DFT results

Q: What does PBEsol give for ZrGeO4 [Cmmm, No. 65]?
A: The effective mass of electrons is 0.37 mₑ.

Q: What does PBEsol give for TiZrSi2O8 [I-4m2, No. 119] (1 + 1 superlattice) (remark: doubtful)?
A: The effective mass of electrons is 3.40 mₑ.

Q: What does PBEsol give for SrCaO2 [R-3m] (2 + 2 superlattice)?
A: The effective mass of electrons is 0.53 mₑ.

Task: estimate the HSE06 result for ZnMg3S2Te2 [Pmm2, No. 25].
Answer: effective mass of electrons 0.24 mₑ

Q: What does r2SCAN give for SrBaOTe [Pma2, No. 28] (2 + 2 superlattice)?
A: The effective mass of electrons is 0.38 mₑ.

Task: estimate the MS1 result for AuCsSe2 [P4/mbm, No. 127].
Answer: effective mass of electrons 0.57 mₑ

Q: What does r2SCAN give for GaScN2 [Pmc21, No. 26]?
A: The effective mass of electrons is 0.31 mₑ.

Task: estimate the HSE06 result for CuInSeS [Pm] (2 + 2 superlattice).
Answer: effective mass of electrons 0.11 mₑ